DFT results

When the gas-phase reaction Ru(CO)4(PH3) → Ru(CO)4 + PH3 is calculated with a collision-limit estimate on ωB97M(2)//PBE0-D3(BJ) (remark: not checked against measurements), the log10 of an upper bound on the high-pressure rate constant in s⁻¹ (200 °C) is 3.1, the log10 of an upper bound on the high-pressure rate constant in s⁻¹ (300 °C) is 5.7 and the log10 of an upper bound on the high-pressure rate constant in s⁻¹ (400 °C) is 7.4.

We ran CCSD(T)//ωB97X-D3(BJ) on the removal of one oxygen atom from an isolated HfO(OH) molecule to leave Hf(OH) (remark: not checked against measurements) and found that its bond dissociation energy at 0 K is 7.29 eV.

We ran r2SCAN+rVV10 on rock salt GaN with Zn on 8.33% of the cation sites and Zr on 8.33% of the cation sites (stress-free, one quasi-random Ga40Zn4Zr4N48 cell) and found that its volume per cation site is 19.38 Å³.

When tetragonal Pd₅MgP in P4/mmm, #123 is calculated with PBEsol + Boltzmann transport (remark: the same calculation in r2SCAN missed its lab check), the phonon-limited resistivity at 295 K (along a) is 13.6 μΩ cm, the phonon-limited resistivity at 295 K (along c) is 9.14 μΩ cm and the phonon-limited resistivity at 295 K (averaged over directions) is 11.7 μΩ cm.